r2SCAN+rVV10 gives tetrakis(dimethylamido)hafnium adsorbed on a full inhibitor layer of aniline (bound by aniline → C6H6N* + ½ H2; 4.0 per nm²) on (2×2)-O/Ru(0001) with 1/4 ML of O at hcp sites (surface cell area 1.76 nm²) (remark: not checked against measurements) an adsorption energy of the intact molecule, negative when bound of -0.72 eV. r2SCAN+rVV10 gives the reaction [C6H5N]H* + HfCl4 → [C6H5N]HfCl3* + HCl at a full inhibitor layer of aniline (bound by aniline → C6H6N* + ½ H2; 2.4 per nm²) on clean (110) surface of tantalum (surface cell area 1.23 nm²) a TS bond length of the reacting H–Cl pair of 1.35 angstrom, a TS bond length of the reacting Hf–N pair of 2.20 angstrom, a TS bond length of the reacting N–H pair of 1.97 angstrom and a TS bond length of the reacting Hf–Cl pair of 3.02 angstrom. transition-state theory on r2SCAN+rVV10 gives the reaction Al(iBu)3 → AlC8H18* + C4H8* + H* (in which further bonds part too; Al(iBu)3 = triisobutylaluminium) on bare Cu(111) (1.48 nm² cell, gas at 10 Pa) (remark: this method missed its lab check on sticking probabilities; a by-product's leaving isn't counted; a lower path may exist; assumes that the H is carried off; other bonds change too) a log₁₀ of the net reaction rate per surface site (s⁻¹) at 150 °C, side reactions ignored of 3.0, a log₁₀ of the net reaction rate per surface site (s⁻¹) at 250 °C, side reactions ignored of 4.1, a log₁₀ of the net reaction rate per surface site (s⁻¹) at 350 °C, side reactions ignored of 4.2 and a log₁₀ of the net reaction rate per surface site (s⁻¹) at 450 °C, side reactions ignored of 4.1. transition-state theory on r2SCAN+rVV10 gives the reaction O-H* + HfCl4 → O-HfCl3* + HCl at a full inhibitor layer of 3-hexyne (bound by hexyne + H* → C6H11*; 2.7 per nm²), less one molecule per cell, on amorphous WO3 surface bearing 4.1 OH groups per square nanometer, a model of the native oxide on W metal (1.46 nm² supercell, gas pressure 10 Pa) (remark: not checked against measurements; one patch of a glass that a learned potential made; with estimated vibrations) a log₁₀ of the net reaction rate per surface site (s⁻¹) at 150 °C, side reactions ignored of 3.3, a log₁₀ of the net reaction rate per surface site (s⁻¹) at 250 °C, side reactions ignored of 3.1 and a log₁₀ of the net reaction rate per surface site (s⁻¹) at 350 °C, side reactions ignored of 2.8. rev-vdW-DF2//r2SCAN+rVV10 predicts that the reaction C5H14NSi* → CH2* + C4H12NSi* at a full inhibitor layer of (dimethylamino)trimethylsilane (bound by SiMe3(NMe2) → SiC5H14N* + ½ H2; 2.0 per nm²) on clean (110) surface of tungsten (surface cell area 1.48 nm²) (remark: r2SCAN+rVV10 missed its lab check on layers' densities and losses; the products may lie far above their lowest places) has a ΔE_rxn (adsorbed products) of -0.24 eV. transition-state theory on r2SCAN+rVV10 gives the reaction Mo(NMe2)4 → Mo(NMe2)3* + NMe2* (Mo(NMe2)4 = tetrakis(dimethylamido)molybdenum) on amorphous HfO2 surface bearing 6.7 OH groups per nm² (1.19 nm² supercell, gas pressure 10 Pa) (remark: this method missed its lab check on sticking probabilities; a lower path may exist; a spin crossing wasn't calculated; a structure isn't fully relaxed; crowded by its periodic images; one patch of a glass that a learned potential made; other bonds change too; the path was followed in a higher electronic state; the product can fall back, so it assumes a further step that takes 1 s; with estimated vibrations) a log₁₀ of the net reaction rate per surface site (s⁻¹) at 150 °C, side reactions ignored of -16.0, a log₁₀ of the net reaction rate per surface site (s⁻¹) at 250 °C, side reactions ignored of -16.6, a log₁₀ of the net reaction rate per surface site (s⁻¹) at 350 °C, side reactions ignored of -17.0 and a log₁₀ of the net reaction rate per surface site (s⁻¹) at 450 °C, side reactions ignored of -17.3. transition-state theory on HSE06-D3(BJ)//r2SCAN+rVV10 gives the reaction Ru(PhEt)(Et-chd) → Ru(PhEt)* + Et-chd (Ru(PhEt)(Et-chd) = (1-ethyl-1,4-cyclohexadiene)(ethylbenzene)ruthenium) on a-Si3N4 with 4.3 F/nm² and 4.3 NH/nm² (1.16 nm² supercell, gas pressure 10 Pa) (remark: r2SCAN+rVV10 missed its lab check on sticking probabilities; a higher saddle may lie on the way; a lower path may exist; an approximate top, which may be no true saddle; crowded by its periodic images; its edge-sharing tetrahedra may be unusually reactive; one patch of a glass that a learned potential made; the slab has a lower form) a log₁₀ of the net reaction rate per surface site (s⁻¹) at 150 °C, side reactions ignored of -12.9, a log₁₀ of the net reaction rate per surface site (s⁻¹) at 250 °C, side reactions ignored of -10.5, a log₁₀ of the net reaction rate per surface site (s⁻¹) at 350 °C, side reactions ignored of -8.9 and a log₁₀ of the net reaction rate per surface site (s⁻¹) at 450 °C, side reactions ignored of -7.8. r2SCAN+rVV10 gives the reaction C10H23Si* + H2 → C10H24Si + H* at a full inhibitor layer of (dimethylamino)dimethyl(octyl)silane (bound by SiMe2(nOct)(NMe2) + H* → SiC10H23* + C2H7N; 0.7 per nm²) on methylated a-SiO2 (SiOCH model) with 2.8 Si-CH3 and 1.4 OH per nm² (surface cell area 1.45 nm²) (remark: crowded by its periodic images; one patch of a glass that a learned potential made; the slab may have a lower form) a Bader partial charge on the reacting O atom in the transition-state structure of -1.55 e and a Bader partial charge on the reacting Si atom in the transition-state structure of 2.94 e. optB88-vdW//r2SCAN+rVV10 gives the reaction Cl* + PH2(tBu) → PH(tBu)* + HCl (PH2(tBu) = (tert-butyl)phosphine) on Cl-terminated Si0.5Ge0.5(100)-(2×1) (one Cl per dimer atom) (surface cell area 1.22 nm²) (remark: r2SCAN+rVV10 missed its lab check on barriers; a lower, reacted state exists; one random arrangement of the alloy) a barrier height measured from the adsorbed state of 0.75 eV. transition-state theory on optB88-vdW//r2SCAN+rVV10 (no better than guessing on published processes) predicts that the initial uptake of Mo(CO)6 with no inhibitor on bare Mo(110) versus α-cristobalite SiO2(101) with 4.9 Si-H per nm² (p_precursor = 10 Pa) (remark: r2SCAN+rVV10 missed its lab check on sticking probabilities; first steps on ideal surfaces, not a film's selectivity; this approach missed its lab check on selectivity; uptake on H-terminated cristobalite may be too low; uptake on Mo(110) may be too high) has a log10 of the uptake rate on Mo(110) over that on H-terminated cristobalite (150 °C) of 16.4, a log10 of the uptake rate on Mo(110) over that on H-terminated cristobalite (250 °C) of 13.8 and a log10 of the uptake rate on Mo(110) over that on H-terminated cristobalite (350 °C) of 12.1. r2SCAN+rVV10 gives the reaction Ru(cymene)(chd) → C16H21Ru* + H* (by C-H scission; Ru(cymene)(chd) = (1,3-cyclohexadiene)(p-cymene)ruthenium) on bare Mo(110) (1.12 nm² cell) (remark: this method missed its lab check on barriers; crowded by its periodic images; the adsorbed molecule has a nearly broken bond) a barrier height measured from the adsorbed state of 1.83 eV. r2SCAN+rVV10 predicts that the reaction RuO4 → RuO3* + O* (opening one of the surface's Si-Si bonds, with one of its O inserted into a bond of the surface) on Si(100)-(2×1) with two Cl per dimer, one on each dimer atom (surface cell area 1.18 nm²) (remark: this method missed its lab check on barriers; a higher saddle may lie on the way; a structure isn't fully relaxed) has an energy of the transition state with respect to the separated reactants of -3.75 eV. transition-state theory on ωB97M-V//r2SCAN+rVV10 (no better than guessing on published processes) gives the initial uptake of B2H6 with no inhibitor on (2×1)-reconstructed Si0.5Ge0.5(100) with every dimer atom capped by one H, versus a-SiO2 bearing 4.1 OH nm⁻² (p_precursor = 10 Pa) (remark: r2SCAN+rVV10 missed its lab check on sticking probabilities; first steps on ideal surfaces, not a film's selectivity; one patch of a glass that a learned potential made; the slab has a lower form; this approach missed its lab check on selectivity; uptake on H-terminated SiGe may be too low) a log10(rate on H-terminated SiGe / rate on SiO2) at 400 °C of -3.3, a log10(rate on H-terminated SiGe / rate on SiO2) at 500 °C of -2.7 and a log10(rate on H-terminated SiGe / rate on SiO2) at 600 °C of -2.2. transition-state theory on r2SCAN+rVV10 gives tetrakis(dimethylamido)hafnium adsorbed on a full inhibitor layer of butanethiol (bound by BuSH + OH* → C4H9S* + H2O; 5.8 per nm²) on hydroxylated hexagonal La2O3(0001) slab with a surface OH concentration of 10.0 nm⁻² (1.20 nm² supercell, gas pressure 10 Pa) (remark: not checked against measurements; the slab has a lower form; the surface has many forms, and lower ones may exist; with estimated vibrations) a log10 θ_eq of the intact molecule at 250 °C, neglecting reactions of -10.0. transition-state theory on optB88-vdW//r2SCAN+rVV10 (no better than guessing on published processes) gives the initial uptake of Mo(CO)6 with no inhibitor on O(0.5 ML, 3-fold hollow, 2×1)/W(110) versus a-SiO2 with 4.1 OH/nm² (p_precursor = 10 Pa) (remark: r2SCAN+rVV10 missed its lab check on sticking probabilities; first steps on ideal surfaces, not a film's selectivity; one patch of a glass that a learned potential made; the limits are for a further step that takes 1 s or no time; the slab has a lower form; this approach missed its lab check on selectivity) a lower limit of log10 of the uptake rate on oxygen-covered tungsten over that on SiO2 at 150 °C of -0.2, a lower limit of log10 of the uptake rate on oxygen-covered tungsten over that on SiO2 at 250 °C of -2.9, a lower limit of log10 of the uptake rate on oxygen-covered tungsten over that on SiO2 at 350 °C of -4.7, an upper limit of log10 of the uptake rate on O-precovered W divided by that on SiO2 at 150 °C of 5.3, an upper limit of log10 of the uptake rate on O-precovered W divided by that on SiO2 at 250 °C of 3.8 and an upper limit of log10 of the uptake rate on O-precovered W divided by that on SiO2 at 350 °C of 2.9. transition-state theory on r2SCAN+rVV10 gives the reaction Ru(chd)(CO)3 → C9H7O3Ru* + H* (by C-H scission, on the surface's metal atoms; Ru(chd)(CO)3 = tricarbonyl(1,3-cyclohexadiene)ruthenium) at a full inhibitor layer of aniline (bound by aniline → C6H6N* + ½ H2; 4.5 per nm²) on bare TiN(100) (1.78 nm² cell, gas at 10 Pa) (remark: not checked against measurements; from a constrained structure, not a true saddle; with estimated vibrations) a log10 of the pre-exponential factor for the reaction from the adsorbed state in s⁻¹ at 250 °C of 12.3 and a log10 of the surface reaction rate constant relative to the adsorbed state, k in s⁻¹, T = 250 °C of -33.2. transition-state theory on rev-vdW-DF2//r2SCAN+rVV10 predicts that the reaction [C6H6N]* + InMe3 → Me* + [C6H6N]InMe2 (InMe3 = trimethylindium) at a full inhibitor layer of aniline (bound by aniline + OH* → C6H6N* + H2O; 4.5 per nm²) on amorphous Al2O3 with 7.2 OH per nm² (1.11 nm² cell, gas at 10 Pa) (remark: not checked against measurements; one patch of a glass that a learned potential made; the slab has a lower form; with estimated vibrations) has a log10 of the surface reaction rate constant relative to the adsorbed state, k in s⁻¹, T = 250 °C of -12.0. rev-vdW-DF2//r2SCAN+rVV10 predicts that tetrakis(dimethylamido)titanium adsorbed on disordered RuO2 layer on Ru(0001), with 3.8 OH per nm² (a model of ruthenium's native oxide) (surface cell area 1.57 nm²) (remark: not checked against measurements; includes a change of the surface's moments; includes a rearrangement of the surface; its electronic state is in doubt; one patch of a glass that a learned potential made) has an adsorption energy of the intact molecule, negative when bound of -2.65 eV. r2SCAN+rVV10 predicts that MoO2Cl2 adsorbed on Ge(100)-(2×1) with two H per dimer, one on each dimer atom (surface cell area 1.28 nm²) (remark: not checked against measurements) has an adsorption energy of the intact molecule, negative when bound of -0.47 eV. transition-state theory on optB88-vdW//r2SCAN+rVV10 gives the reaction N-H* + MoCl5 → N-MoCl4* + HCl on NH2/OH/NH-terminated amorphous Si2N2O (1.7, 3.4 and 3.4 groups/nm², respectively) (1.18 nm² supercell, gas pressure 10 Pa) (remark: r2SCAN+rVV10 missed its lab check on sticking probabilities; its edge-sharing tetrahedra may be unusually reactive; one patch of a glass that a learned potential made; the slab has a lower form; with estimated vibrations) a log10 γ (γ = reaction probability per collision) at 250 °C of -1.0.